{"formula": "Mo solute at the fcc Ir Σ3 (111)[1-10] STGB (coherent twin)", "case": "1.3 solute atoms per nm²", "xc": "DFT (PBEsol)", "remark": "the same calculation in r2SCAN missed its lab check", "minimum segregation energy over all sites, relative to the most stable bulk Ir site (negative if bound) [eV]": -0.08}